Calculated properties

* 2H-tungsten diselenide [P63/mmc, hexagonal], O_Se center, 2H polytype, at the measured lattice, charge 0, atom: W with 1 O at 2.08 Å and 5 Se at 2.52 to 2.54 Å, 2.1 Å from the defect: r²SCAN ground-state partial charge on tungsten from Bader analysis 1.28 e, W Bader charge variation ΔQ with respect to the perfect lattice 0.18 e
* bare W(110) slab, surface W atom (bonded to 10 W, and to 3 O of the adsorbate; 0.1 Å below the adsorbate-free surface's top heavy atom) beside intact adsorbed RuO4, coverage 0.88 per nm²: r2SCAN on r2SCAN+rVV10 geometries (remark: partly dissociated, with a bond stretched by over 18%; at best metastable, as a reacted form is lower) initial-state Bader charge of W (no core hole) 0.71 e, QTAIM charge of W in the presence of the core hole, including the hole's charge 0.17 e
* ruthenium (Ru) [P63/mmc, hexagonal], vacancy-mediated migration of W, on Ru's site, paired with a vacancy of Ru: r²SCAN Bader charge on W in the most stable configuration 0.89 e, μ(W) in the lowest-energy state 0.0 μB, relaxation volume in the lowest-energy state -2.1 Å³, d_min(W-Ru) in the lowest-energy configuration 2.63 angstrom
* titanium nitride (TiN) [Fm-3m, cubic], W hopping between interstitial positions: r²SCAN QB(W, TS) from Bader charge analysis 1.05 e, magnetic moment of W at the transition state 0.0 μB, transition-state relaxation volume 28.1 Å³, closest W-N contact in the saddle-point configuration 1.83 angstrom, closest W-Ti contact in the saddle-point configuration 2.23 angstrom
* copper (Cu) [Fm-3m, cubic], W_Cu center: r²SCAN Bader charge on W 0.61 e, μ(W) 0.0 μB, defect relaxation volume 5.9 Å³, minimum W-Cu distance 2.57 angstrom
* orthorhombic Hf0.5Zr0.5O2 between W(001) electrodes with 6.0 more O per nm², W atom (bonded to 4 O at 1.95 to 2.09 Å and 3 W at 2.67 to 3.29 Å; bonded to the added O; in the electrode's outer plane that the polarization points away from) at interstitial O (in the electrode's outer plane that the polarization points away from) in a stack: r²SCAN (remark: one small model of the interface; the stack has a lower, rebuilt form) ground-state atoms-in-molecules (AIM) charge on W 1.50 e